Q: What does DFT (LDA) give for the (100) surface of Al3As2Sb (Imm2) (slab thickness = 8.3 Å) (remark: doubtful: it includes the strain energy of another functional's geometry)?
A: The surface formation energy is 0.79 J/m².

Q: What does WC give for the (0001) surface of InCu3O2 (R-3m) (13.0 Å film) (remark: doubtful: it includes the strain energy of another functional's geometry)?
A: The surface formation energy is 0.19 J/m².

Q: What does DFT-PBEsol give for the (110) surface of NiPtSi2 (P4mm) (slab thickness = 6.9 Å)?
A: The surface formation energy is 0.98 J/m².

Task: estimate the DFT-PBEsol result for the (11-20) surface of AuAlTe2 (R3m) (6.7 Å film).
Answer: surface formation energy 0.19 J/m²

Task: estimate the MACE-MPA-0 (machine-learned potential) result for the (11-20) surface of ordered CuIn0.5Al0.5O2 (P-3m1) (slab thickness = 7.8 Å).
Answer: surface formation energy 0.71 J/m²

Q: What does DFT (LDA) give for the (110) surface of theta-aluminum oxide (slab thickness = 11.3 Å) (remark: doubtful: it includes the strain energy of another functional's geometry)?
A: The surface formation energy is 2.59 J/m².
In experiments on Al2O3 (phase not stated), the mean surface energy is 0.905 J/m² (polycrystal).

Task: estimate the DFT-r2SCAN result for the (010) surface of VTaO5 (P21/m) (slab thickness = 5.6 Å).
Answer: surface formation energy 0.62 J/m²

Task: estimate the PET-MAD-S 1.6+D3(BJ) (machine-learned potential) result for the (10-10) surface of GaIn5P6 (P31m) (slab thickness = 18.7 Å).
Answer: surface formation energy 0.81 J/m²